Simulation summary

C6H6S6 (P2_1/c), at 4.5 GPa by HSE06+D3 => longest C bond length in the first coordination shell 1.093 Å, relative volume variation -19.72 %
Sc4TiCd5 (P4/mmm) by r2SCAN => bulk modulus B_0 76 GPa
CS2 (Cmce), at 1.5 GPa by HSE06+D3 => longest C bond length in the first coordination shell 1.541 Å, relative volume variation -19.27 %
C2H6Hg (P2_1/c) by ωB97X => theoretical electronic band gap 9.67 eV
Ta3SnSi (Cmmm) by r2SCAN (remark: doubtful) => near-Fermi-level density of states (DOS, window half-width ≈ 0.2 eV) 0.509 states/eV per atom
V4N (Pm-3m), -1% biaxial strain in the (110) plane by MVS => near-Fermi-level density of states (DOS, window half-width ≈ 0.2 eV) 1.105 states/eV per atom
GeSb6S10 (R-3m), -1.5% biaxial strain in the (0001) plane by r2SCAN+rVV10 => cell volume per atom 23.4 Å³ per atom
Hf3V2C4N (R3m) by AM05 => theoretical electronic band gap 0.00 eV
CdSnS (P3m1), +2.4% biaxial strain in the (0001) plane by PBEsol => near-Fermi-level density of states (DOS, window half-width ≈ 0.2 eV) 0.328 states/eV per atom, average electron speed at the Fermi level 7.167 10⁵ m/s, E(ε) − E(0) 4.117 meV atom⁻¹, average in-plane stress (σ_xx + σ_yy)/2 (tensile > 0) 1.176 GPa
HfIr5Al4 (P4/mmm), +2.25% uniaxial strain along [001], other dimensions held by HSE06 => theoretical electronic band gap 0.00 eV
Ba2PtCuSb2 (P-6m2), +3% biaxial strain in the (0001) plane, other dimensions held by LDA => near-Fermi-level density of states (DOS, window half-width ≈ 0.2 eV) 0.539 states/eV per atom
In4GaN4Bi (R3m) by r2SCAN => near-Fermi-level density of states (DOS, window half-width ≈ 0.2 eV) 0.114 states/eV per atom